Computed values

Task: estimate the DFT (r2SCAN) result for Ni3Al2B2 (space group #65).
Answer: average Bader charge of Ni -0.87 e, average Bader charge of Al 1.88 e and average Bader charge of B -0.57 e

Q: What does r2SCAN+U+rVV10 give for NaMnSn2Cl8 (space group P2/m)?
A: The bare plasma frequency ωpl is 1.41 eV, the rms electron group velocity at EF is 2.68 ×10⁵ m/s, the product of electrical resistivity ρ and carrier mean free path λ is 71.2 ×10⁻¹⁶ Ω m², the minimum plasma energy ħω_p is 0.23 eV, the highest plasma frequency ωp in any direction is 2.20 eV and the resistivity–mean free path product along the best axis is 30.2 ×10⁻¹⁶ Ω m².

Task: estimate the DFT (r2SCAN) result for Y3RhO (space group #63).
Answer: first-neighbor distance r(Y–O) 2.42 Å and first-neighbor distance r(Y–Rh) 2.84 Å

Q: What does r2SCAN+rVV10 give for La6RhP2S3 (space group #12)?
A: The bulk modulus B is 80 GPa.

Q: What does DFT (r2SCAN) give for NbWMo6 (space group #123)?
A: The N(EF) with SOC is 0.41 per eV per atom.

Q: What does r2SCAN shifted to the HSE06 gap give for Na3LiTeO5 (space group #2)?
A: The static refractive index n(0) is 1.69, the ion-clamped dielectric constant is 2.87, the optical constant n at 589 nm is 1.72, the optical birefringence (λ → ∞) is 0.040, the optical anisotropy Δn (589 nm) is 0.045 and the Vd is 40.

Q: What does DFT (r2SCAN) give for NiIrGa (space group #12)?
A: The magnetization M is 0.20 μB/atom.

Q: What does DFT (r2SCAN) give for ZrPdAu (space group #107)?
A: The CIELAB lightness is 74, the a* coordinate in CIELAB color space is -4, the b* value is 4 and the C*ab is 6.

Q: What does DFT (r2SCAN) give for Ca3Mg4Sn4 (space group #71)?
A: The R at λ = 450 nm is 61 %, the R at λ = 550 nm is 60 %, the R at λ = 633 nm is 55 % and the R at λ = 650 nm is 54 %.

Q: What does DFT (r2SCAN) give for BaSrTi2O6 (space group #123)?
A: The electron occupation of the 5p subshell per barium atom is 5.9, the band center ε_5p − E_VBM of occupied Ba states is -10.11 eV, the electron occupation of the 3d subshell per titanium atom is 2.0, the band center ε_3d − E_VBM of occupied Ti states is -3.18 eV, the electron occupation of the 2p subshell per oxygen atom is 5.1 and the band center ε_2p − E_VBM of occupied O states is -2.15 eV.

Task: estimate the r2SCAN+rVV10 result for C10H6N6O3 (space group #2).
Answer: linear pressure coefficient of Eg -111 meV/GPa, computed dE_g/d ln V 1.38 eV, computed hydrostatic deformation potential of the lowest direct gap (dE/d ln V) 1.10 eV and hydrostatic bulk modulus 12.5 GPa

Q: What does r2SCAN+rVV10 give for Cs3PCl6 (space group #14)?
A: The electron occupation of the 5p subshell per cesium atom is 6.0, the band center ε_5p − E_VBM of occupied Cs states is -7.33 eV, the electron occupation of the 3p subshell per phosphorus atom is 2.3, the electron occupation of the 3p subshell per chlorine atom is 5.6 and the band center ε_3p − E_VBM of occupied Cl states is -2.26 eV.